Calculated properties

HSE06+SOC run on Ba2BiInSe5 (Cmc21), electrons finished: maximum PF/τ at 300 K = 8.1 ×10¹⁰ W/(m K² s), maximum PF/τ at 600 K = 16 ×10¹⁰ W/(m K² s), maximum PF/τ at 900 K = 22 ×10¹⁰ W/(m K² s)
HSE06+SOC run on Li5TaO5 (C2/m), n-type conduction finished: maximum PF/τ at 300 K = 19 ×10¹⁰ W/(m K² s), maximum PF/τ at 600 K = 36 ×10¹⁰ W/(m K² s), maximum PF/τ at 900 K = 55 ×10¹⁰ W/(m K² s)
r²SCAN+SOC run on Mg3Zr2TiN6 (C2/m), n-type conduction (remark: The undoped crystal's own electrons and holes change the coefficient by 10 μV/K or more up to 10¹⁸ per cm³ at 900 K, and the second set's often at heavier doping and lower temperature too. Those values hang on the gap, and on giving electrons and holes the same relaxation time. r2SCAN usually makes a gap too narrow. HSE06 gives these bands a gap of 1.72 eV) finished: maximum PF/τ at 300 K = 11 ×10¹⁰ W/(m K² s), maximum PF/τ at 600 K = 32 ×10¹⁰ W/(m K² s), maximum PF/τ at 900 K = 51 ×10¹⁰ W/(m K² s)
r²SCAN+SOC run on ordered SrSe0.5S0.5 (P4/mmm), n-type conduction finished: maximum PF/τ at 300 K = 10 ×10¹⁰ W/(m K² s), maximum PF/τ at 600 K = 29 ×10¹⁰ W/(m K² s), maximum PF/τ at 900 K = 52 ×10¹⁰ W/(m K² s)